Ruddlesden–Popper (RP) compound Sr5Ti4O13, (001) epilayer with +0.5% biaxial strain, sp. gr. C2/c
functional: DFT (LDA)
remark: not checked against measurements
energy cost of straining the stress-free cell: 12.7 meV per formula unit
mean in-plane stress σ∥ (tension positive): 1.4 GPa